Simulation summary

| Compound | Case | Method | Remark | Ru 3d5/2 core-level binding energy (CLBE, Fermi-level reference, aligned to one measured peak) [eV] | XPS chemical shift of Ru 3d5/2 from the substrate component [eV] |
|---|---|---|---|---|---|
| Ru(0001) (clean surface) | surface Ru atom (bonded to H and 9 Ru; level with the adsorbate-free surface's top heavy atom; one of 2 alike) beside intact adsorbed Ta(NtBu)(NEt2)3, adsorption density 0.63 nm⁻² | RPBE ΔSCF on r²SCAN+rVV10 geometries | its lab check passed, but had no case like this | 279.67 | -0.33 |